r2SCAN+rVV10 gives AcBiPo (No. 139) a volume of 36.3 Å³ per atom.
r2SCAN+U predicts that NaFe5O8 (Pmna) has a formation energy of -1.72 eV per atom.
hybrid DFT (HSE06) predicts that GeSiC2 (I-42d) has a calculated band gap of 2.35 eV.
DFT-PBE gives Be$_{3}$Ni$_{3}$Sc$_{4}$Si$_{2}$ (No. 38) a formation energy of -0.55 eV per atom.